Relaxed structures from a DFT study of the etch step (*N)2(*NH)SiF + HF(g) → (*N)2SiF2 + *NH2 (HF breaking the Si-N back bond (to *NH)) on amorphous Si3N4 with 4.3 NH2 and 4.3 NH per nm²

They can include metastable forms, forms that only their symmetry keeps from distorting, and reference structures, such as a clean host or a free molecule. Many lattices were held, and may come from another functional. Learned potentials proposed many of the starting structures, and made any amorphous part.

A slab (1 F, 26 H, 45 N and 31 Si atoms), relaxed in r2SCAN+rVV10 with the first 39 atoms held:
103
Lattice="10.7284 0 0 0.5929 10.8538 0 0 0 22.5" pbc="T T F"
H 2.188 4.547 6
H 5.754 2.33 6.18
H 10.494 4.261 6.169
H 3.997 7.335 6.398
H 6.981 8.052 6.418
H 3.483 2.948 6.589
H 6.258 10.457 6.727
H 5.228 4.859 6.786
Si 1.007 4.577 6.898
H 1.956 8.568 7.009
H 10.335 1.802 7.179
N 3.734 6.919 7.282
Si 5.192 1.868 7.478
N 3.711 2.662 7.536
N 8.811 6.255 7.483
H 2.967 10.382 7.474
N 5.474 0.144 7.553
H 8.732 0.884 7.606
H 11.187 8.916 7.608
N 0.959 6.191 7.706
Si 7.428 7.49 7.714
N 8.138 0.096 7.828
Si 4.791 5.75 7.882
Si 2.231 7.385 7.867
N 10.335 8.554 8.019
N 1.193 3.546 8.275
Si 10.277 6.88 8.401
N 3.258 10.443 8.433
Si 10.619 2.415 8.501
N 6.178 6.616 8.522
Si 6.697 0.455 8.707
N 6.376 2.136 8.839
Si 2.889 3.427 8.774
Si 9.291 9.658 8.783
Si 8.696 4.95 8.914
N 7.897 8.588 8.904
N 9.094 3.269 8.985
N 3.942 4.813 9.137
N 2.371 7.853 9.543
Si 2.259 0.795 9.618
N 0.538 1.141 9.567
Si 3.482 9.26 9.629
Si 7.495 3.032 9.822
N 9.803 5.96 9.785
N 7.273 4.741 9.889
N 3.081 2.264 9.999
N 4.978 8.627 9.997
Si 6.637 8.916 10.04
Si 6.425 6.201 10.216
N 7.102 10.531 10.345
N 9.643 10.516 10.315
Si 3.919 5.094 10.826
N 3.416 10.555 10.808
Si 10.516 0.274 10.904
Si 1.963 7.066 11.101
N 7.035 7.59 11.099
N 5.011 6.283 11.246
N 2.293 5.343 11.263
N 7.76 2.443 11.432
Si 10.038 5.741 11.448
Si 8.427 10.323 11.513
Si 3.637 2.45 11.63
N 4.631 3.796 11.645
Si 4.697 7.945 11.613
N 0.959 9.688 11.617
N 10.53 4.106 11.809
N 11.108 7.055 11.753
N 3.031 7.996 12.14
N 4.731 1.26 12.205
N 10.452 1.362 12.273
Si 9.411 2.788 12.284
Si 4.364 10.7 12.26
Si 6.433 1.725 12.449
Si 1.457 4.259 12.39
Si 10.636 8.573 12.423
N 8.958 8.857 12.378
N 8.729 6.02 12.51
Si 7.92 7.498 12.544
N 2.207 2.687 12.576
H 4.94 4.089 12.567
N 5.258 9.278 12.585
Si 2.138 9.367 12.843
N 7.363 0.379 12.895
Si 1.248 1.398 13.229
H 8.578 5.285 13.203
N 2.935 10.836 13.317
H 5.756 9.112 13.456
F 6.259 2.717 13.709
H 7.817 10.668 13.721
N 8.937 3.307 13.856
N 1.608 4.974 13.946
N 0.856 8.806 13.878
N 7.029 7.636 14.031
H 1.275 5.921 14.06
H 8.171 2.863 14.338
H 6.398 6.872 14.252
H 9.732 3.41 14.479
H 0.96 8.14 14.63
H 1.356 4.395 14.736
N 0.727 1.828 14.819
H 7.62 7.796 14.839
H 10.62 1.334 15.113
H 1.439 1.704 15.53
